Computed values

## amorphous InGaZnO<sub>4</sub>, 10 O atoms (those within 4 Å of the defect) at interstitial H (charge -1; as H on metal; nearest metals Ga at 1.5 Å, Zn at 2.3 Å, Ga at 2.5 Å, Ga at 2.9 Å and Zn at 3.0 Å)
DFT (r2SCAN) results
remark: not checked against measurements; a learned potential made the glass; the structure isn't a minimum in HSE06; usually not the lowest form at this charge; without the cell's charged background, about 0.2 eV higher per unit of positive charge
average initial-state O 1s BE shift vs. the same atoms in the defect-free cell: 0.06 eV

## F adatom on clean rutile GeO<sub>2</sub>(110), coverage 0.93 per nm²
r²SCAN+rVV10 results
remark: a self-trapped state could be lower; the gap nearly closes, so it's sensitive to the cell and method
shortest interfacial F-Ge bond, adsorbate F to substrate Ge: 1.73 Å

## adlayer of MeCp on Al/Sc-terminated Al3Sc(111), 1.16 nm² cell
RPBE//rev-vdW-DF2 results
remark: not checked against measurements
adsorbate formation energy averaged over the layer, 0.9 nm⁻², with chemical potentials set by CH<sub>4</sub>(g) and H<sub>2</sub>(g): 6.64 eV
adsorbate formation energy averaged over the layer, 1.7 nm⁻², with chemical potentials set by CH<sub>4</sub>(g) and H<sub>2</sub>(g): 6.79 eV
adsorbate formation energy averaged over the layer, 2.6 nm⁻², with chemical potentials set by CH<sub>4</sub>(g) and H<sub>2</sub>(g): 7.01 eV

## CsCl-type AlRu
DFT (r2SCAN) results
remark: not checked against measurements
ballistic conductance per unit area across the (001) plane: 1.27 ×10¹⁵ S/m²
ballistic conductance per unit area across the (110) plane: 1.36 ×10¹⁵ S/m²
ballistic conductance per unit area across the (111) plane: 1.39 ×10¹⁵ S/m²
mean ballistic G/A, averaged over all planes: 1.35 ×10¹⁵ S/m²